{"compound": "cubic SrTiO3", "space_group": "Pm-3m", "system": "neutral Ti vacancy, 40-atom cell, from the pure elements", "method": "MACE-MPA-0 (machine-learned potential)", "formation enthalpy [eV]": 14.62}